| formula | space group | case | functional | remark | result |
|---|---|---|---|---|---|
| (110) HfPdNi surface | I4mm | film thickness 11.6 Å | mBEEF | - | near-Fermi-level density of states (DOS, window half-width ≈ 0.2 eV) 0.559 states/eV per atom |
| (10-10) VMoSi surface | P-62m | film thickness 11.5 Å | DFT (PBEsol) | - | near-Fermi-level density of states (DOS, window half-width ≈ 0.2 eV) 0.757 states/eV per atom |
| ZrCrAlC | P-6m2 | - | HSE06 hybrid DFT | - | near-Fermi-level density of states (DOS, window half-width ≈ 0.2 eV) 0.246 states/eV per atom; spin polarization near the Fermi level -2.14 %; maximum atom-resolved spin moment 2.164 Bohr magnetons |
| (0001) PtCu3 surface | P63/mmc | film thickness 6.3 Å | r²SCAN+SOC | - | near-Fermi-level density of states (DOS, window half-width ≈ 0.2 eV) 0.409 states/eV per atom |
| (100) Sc2Pd2Ag surface | P4/mbm | film thickness 14.7 Å | HSE06 hybrid DFT | doubtful | near-Fermi-level density of states (DOS, window half-width ≈ 0.2 eV) 0.610 states/eV per atom |
| (100) RhPdAs surface | P4/nmm | film thickness 9.6 Å | HSE06 hybrid DFT | - | near-Fermi-level density of states (DOS, window half-width ≈ 0.2 eV) 0.312 states/eV per atom |
| ZrTiAg | - | (101)-oriented slab, about 10 Å thick, with gold in place of the outermost silver | r2SCAN meta-GGA | - | near-Fermi-level density of states (DOS, window half-width ≈ 0.2 eV) 0.874 states/eV per atom; spin polarization near the Fermi level 14.63 %; maximum atom-resolved spin moment 1.095 Bohr magnetons |
| (11-20) Sc2Au4ZnGa surface | R-3m | film thickness 6.9 Å | r2SCAN meta-GGA | doubtful | near-Fermi-level density of states (DOS, window half-width ≈ 0.2 eV) 0.465 states/eV per atom |
| ZrAg4 | - | (110)-oriented slab, t_film ≈ 14 Å, surface ∥ parent {210}_cubic, outermost Ag → Au | DFT (PBEsol) | - | near-Fermi-level density of states (DOS, window half-width ≈ 0.2 eV) 0.430 states/eV per atom |
| Pt2SnBi | P-6m2 | (11-20) surface, 4.2 Å film | r2SCAN meta-GGA | doubtful | near-Fermi-level density of states (DOS, window half-width ≈ 0.2 eV) 0.281 states/eV per atom |
| Ba5Mg4Ga | - | (110)-oriented slab, t_film ≈ 9 Å, surface ∥ parent {110}_cubic, outermost Ga → Ge | HSEsol | - | near-Fermi-level density of states (DOS, window half-width ≈ 0.2 eV) 0.819 states/eV per atom |
| (10-10) LaScNi2Sn2 surface | P-3m1 | film thickness 15.3 Å | r2SCAN meta-GGA | - | near-Fermi-level density of states (DOS, window half-width ≈ 0.2 eV) 0.639 states/eV per atom |
| ScTiGe4 | Amm2 | (010) surface, 9.3 Å film | r2SCAN meta-GGA | - | near-Fermi-level density of states (DOS, window half-width ≈ 0.2 eV) 0.588 states/eV per atom |
| ZrTiSn | P-62m | - | r²SCAN+SOC | - | near-Fermi-level density of states (DOS, window half-width ≈ 0.2 eV) 0.614 states/eV per atom |
| LaRuFeP2 | I-4m2 | - | PBEsol+SOC | - | near-Fermi-level density of states (DOS, window half-width ≈ 0.2 eV) 0.668 states/eV per atom |
| (100) Tb2Ni2Sn surface | P4/mbm | film thickness 3.6 Å | v2-sregTM | - | near-Fermi-level density of states (DOS, window half-width ≈ 0.2 eV) 1.777 states/eV per atom; spin polarization near the Fermi level -56.95 %; maximum atom-resolved spin moment 5.725 Bohr magnetons |
| (110) FePdNi4 surface | C2/m | film thickness 12.8 Å | r2SCAN meta-GGA | - | near-Fermi-level density of states (DOS, window half-width ≈ 0.2 eV) 0.787 states/eV per atom; spin polarization near the Fermi level -64.66 %; maximum atom-resolved spin moment 3.279 Bohr magnetons |
| (001) NaRuBi2O6 surface | P21/c | film thickness 16.0 Å | DFT (PBEsol) | not the ground state; doubtful: two programs disagree under PBEsol | near-Fermi-level density of states (DOS, window half-width ≈ 0.2 eV) 0.368 states/eV per atom; spin polarization near the Fermi level -5.68 % |
| BaAuGe | P-6m2 | (11-20) surface, 11.1 Å film | DFT (PBEsol) | - | near-Fermi-level density of states (DOS, window half-width ≈ 0.2 eV) 0.793 states/eV per atom |
| (010) Co2AgCu2Al5 surface | Cm | film thickness 4.0 Å | HSE06 hybrid DFT | - | near-Fermi-level density of states (DOS, window half-width ≈ 0.2 eV) 0.410 states/eV per atom |
| (110) PdNi3 surface | P4/mmm | film thickness 7.3 Å | DFT (PBEsol) | - | near-Fermi-level density of states (DOS, window half-width ≈ 0.2 eV) 1.740 states/eV per atom; spin polarization near the Fermi level -77.56 %; maximum atom-resolved spin moment 0.770 Bohr magnetons |
| (11-20) TiNbMo4Ru2 surface | R-3m | film thickness 6.6 Å | r²SCAN+D3(BJ)-ATM | - | near-Fermi-level density of states (DOS, window half-width ≈ 0.2 eV) 1.090 states/eV per atom |
| (001) Au5Ag6Sn surface | Immm | film thickness 18.4 Å | HSE12s | doubtful | near-Fermi-level density of states (DOS, window half-width ≈ 0.2 eV) 0.265 states/eV per atom |
| MoPt5 | - | (010)-oriented slab, ≈12-Å-thick layer | DFT-LDA | - | near-Fermi-level density of states (DOS, window half-width ≈ 0.2 eV) 1.261 states/eV per atom |
| WPd4 | R-3m | - | HSE06 hybrid DFT | - | near-Fermi-level density of states (DOS, window half-width ≈ 0.2 eV) 0.775 states/eV per atom |
| (010) Hf2NiSi2 surface | C2/m | film thickness 5.8 Å | DFT (PBEsol) | - | near-Fermi-level density of states (DOS, window half-width ≈ 0.2 eV) 0.847 states/eV per atom |
| (11-20) LaPt2Ga surface | P63/mmc | film thickness 10.9 Å | r²SCAN+SOC | - | near-Fermi-level density of states (DOS, window half-width ≈ 0.2 eV) 0.474 states/eV per atom |
| LaZrPd2 | - | (110)-oriented slab, film thickness ~7 Å, plane indexed on the ordered lattice | DFT (PBEsol) | doubtful | near-Fermi-level density of states (DOS, window half-width ≈ 0.2 eV) 0.805 states/eV per atom |
| (11-20) Ba2PtGa surface | R3m | film thickness 4.5 Å | MVS | - | near-Fermi-level density of states (DOS, window half-width ≈ 0.2 eV) 0.665 states/eV per atom |
| ZrNbGa | P4/nmm | - | r²SCAN+D3(BJ)-ATM | - | near-Fermi-level density of states (DOS, window half-width ≈ 0.2 eV) 0.791 states/eV per atom |
| (100) Hf4Ru3Ir surface | I4/mmm | film thickness 11.4 Å | r²SCAN+rVV10 | - | near-Fermi-level density of states (DOS, window half-width ≈ 0.2 eV) 0.483 states/eV per atom |
| (100) Zr2ZnIn surface | I4/mmm | film thickness 6.5 Å | r2SCAN meta-GGA | - | near-Fermi-level density of states (DOS, window half-width ≈ 0.2 eV) 1.020 states/eV per atom |